| crystal | space group | method | mean distance from the Ga site to its 12 nearest neighbours [Å] |
|---|---|---|---|
| monoclinic AuAg$_7$InGa | Pm, #6 | PBEsol | 2.903 |
| monoclinic Ag$_9$In$_2$Ga | P2/m, #10 | PBEsol | 2.873 |
| Au4InGa | C2 | PBEsol | 3.027 |